DFT results

formula  symmetry  theory  longitudinal sound speed in the polycrystalline material [km/s]  transverse sound velocity v$_{t}$ of the polycrystalline aggregate [km/s]  Debye temperature from elastic constants [K]
Al1 Ga1 Ta6  Pm-3  MACE-MPA-0 (machine-learned potential)  4.026  2.285  294.0